Simulation summary

InGaZnO₄ in the amorphous state, O atom (bonded to 2 In and 1 Ga; 3.52 Å from the defect) at an O vacancy (charge +2; the missing O was bonded to 2 In and 1 Zn; nearest metals In at 1.9 Å, In at 2.3 Å, Zn at 2.4 Å, Ga at 3.4 Å and Ga at 3.5 Å) | HSE06 on r²SCAN geometries (remark: such values missed their lab check; a learned potential made the glass; includes a lasting rearrangement of the glass) | C_Q (e²qQ/h) of ¹⁷O 4.43 MHz